First-principles data

Within r²SCAN, HfZrN2 [Pmmn] (remark: doubtful: it includes the strain energy of another functional's geometry) is found to have an E_form of -1.89 eV/atom. Within GGA-PBEsol, SrPb3 [Pm-3m, No. 221] (remark: doubtful: it includes the strain energy of another functional's geometry) is found to have an E_form of -0.38 eV/atom. Within PET-MAD-S 1.6 (machine-learned potential), SnCuS2 [P4mm, No. 99] (remark: doubtful: it includes the strain energy of another functional's geometry) is found to have an E_form of -0.21 eV/atom. AlBN2 [P3m1] was studied in WC (remark: doubtful: it includes the strain energy of another functional's geometry), where its E_form equals -1.01 eV/atom. A sheet of In2TeS was studied in GGA-PBEsol, where its E_form equals -0.39 eV/atom. Cu4InGaAl2O8 [P2/m, No. 10] was studied in MACE-MPA-0+D3(BJ) (machine-learned potential), where its E_form equals -1.75 eV/atom. Within GGA-PBEsol, K2ClBr [R-3m, No. 166] is found to have an E_form of -1.91 eV/atom. Within DFT-LDA, Ga3P2As [P3m1, No. 156] (remark: doubtful: it includes the strain energy of another functional's geometry) is found to have an E_form of -0.36 eV/atom. Within rev-vdW-DF2, a two-dimensional crystal of TaWS2Te2 [Cm, No. 8] (thickness 1 layer) is found to have an E_form of -0.50 eV/atom. B2 CoFe [Pm-3m, No. 221] was studied in r²SCAN (remark: doubtful: it includes the strain energy of another functional's geometry), where its E_form equals -0.22 eV/atom. Within GGA-PBE, Sc3In2N5 [Immm, No. 71] (remark: doubtful: it includes the strain energy of another functional's geometry) is found to have an E_form of -1.03 eV/atom. Experimentally, WTe2 (Pmn21) has a formation enthalpy of -38 kJ/mol (single crystal, 298.15 K, fluorine combustion calorimetry). WTe2 (tungsten(IV) telluride) [Pmn21, No. 31] was studied in rVV10 (remark: doubtful: it includes the strain energy of another functional's geometry), where its E_form equals 0.05 eV/atom. Within GGA-PBE, HfZrC2 [R-3m] (remark: doubtful: it includes the strain energy of another functional's geometry) is found to have an E_form of -1.00 eV/atom. Within DFT-LDA, A15 Nb3Pt [Pm-3n] is found to have an E_form of -0.42 eV/atom. GaAlAs2 [P3m1, No. 156] was studied in SevenNet-l3i5+D3(BJ) (machine-learned potential), where its E_form equals -0.37 eV/atom. As measured, WN (P-6m2) has a formation enthalpy of -24.5 kJ/mol (δ, WC-type, 298 K). Within PET-OMat-S (machine-learned potential), δ-tungsten mononitride [P-6m2, No. 187] is found to have an E_form of -0.21 eV/atom.